Simulation summary

| Compound | Symmetry | Case | Method | Remark | Result |
|---|---|---|---|---|---|
| gaseous PtOF2 | - | name: difluorooxoplatinum | ωB97X-D3(BJ) | - | mode 1 harmonic frequency (6 modes sorted low to high) 129 1/cm; mode 2 harmonic frequency (6 modes sorted low to high) 177 1/cm; mode 3 harmonic frequency (6 modes sorted low to high) 213 1/cm; mode 4 harmonic frequency (6 modes sorted low to high) 628 1/cm; mode 5 harmonic frequency (6 modes sorted low to high) 645 1/cm; mode 6 harmonic frequency (6 modes sorted low to high) 917 1/cm |
| gaseous ZrF4(CO)⁻ | - | doublet, anion of: carbonyltetrafluorozirconium | ωB97X-D3(BJ) | - | zero-point energy 0.382 eV; lowest normal-mode frequency (harmonic) 26 1/cm; max. harmonic vib. freq. 1957 1/cm |
| gas-phase dissociation TaF4(SMe) → TaF4 + SMe | - | - | ωB97M-V//ωB97X-D3(BJ) | not checked against measurements | BDE(0 K) 3.21 eV |
| clean amorphous HfO$_2$ surface | - | reaction Hf* + CH3COOH(g) → Hf(CH3COO)* + H* (on O) at a top Hf atom (originally bonded to 5 O), 1.19 nm² cell | ωB97M-V//r2SCAN+rVV10 | not checked against measurements; one patch of a glass that a learned potential made | reaction energy of ligand uptake -3.08 eV |
| one tin atom incorporated on the iridium sublattice of IrSi at 0.8 Å below the silicon-terminated (011) face | - | axes b < a < c, Sn relaxes off the site | rev-vdW-DF2 | - | z(Sn) − z(top atoms of clean surface) 0.86 Å; Δr(Sn) relative to the lattice site 1.81 Å; shortest Sn–Ir distance 2.71 Å; shortest Sn–Si distance 2.88 Å; Bader charge on Sn 0.55 e; max. host atom displacement 0.29 Å |
| hexagonal MoP | P$\bar{6}$m2 | free-standing (10$\bar{1}$0) slab, 1.12 nm thick,, 8 atomic layers, unlike faces with the top one P-terminated, with 9.7 F atoms/nm² adsorbed in an ordered layer on the top face, 300 K, current along [0001] | PBEsol on rescaled r2SCAN geometries | not checked against measurements | ballistic conductance per unit width G/W 7.67 G₀/nm; G$_{ballistic}$/A 0.534 ×10¹⁵ S/m²; ballistic G/A as a fraction of the bulk value 0.704; electrical conductivity normalized to the bulk value for the same constant relaxation time 0.413; ballistic conductance relative to the clean film along the same crystal direction 0.870 |
| clean silicon (001) surface with a 2×1 reconstruction | - | reaction Si3H8(g) → Si3H7* + H* (dissociative adsorption) at neighbouring atoms of two dimers in one row (bare Si and bare Si), 2.36 nm² cell | r2SCAN+rVV10 | not checked against measurements | pre-reaction adsorption energy, negative when bound -0.78 eV; reaction energy ΔE, separated reactants → product, at the most favorable site found -2.54 eV |
| InGaZnO$_4$ in the amorphous state | - | O atom (neighbours Zn at 1.92 Å (which has 4 O), Zn at 2.03 Å (4 O), In at 2.17 Å (6 O), In at 2.23 Å (6 O); 2.58 Å from the defect) at an O vacancy holding one H (charge +1; as H on metal; the missing O was bonded to 1 Ga and 2 Zn; nearest metals Ga at 1.7 Å, Zn at 2.2 Å, Zn at 2.3 Å, Ga at 3.2 Å and Ga at 3.4 Å) | LAK ΔSCF on r2SCAN geometries | not checked against measurements; a learned potential made the glass; without the cell's charged background, about 0.2 eV higher per unit of positive charge | ΔE$_B$(O 1s) with respect to the pristine-film O average -0.10 eV |